Computed values

| Formula | Symmetry | Theory | Hole mass (harmonic mean over directions) [m_e] |
|---|---|---|---|
| Sr3PbO4 | Amm2 | HSE | 0.289 |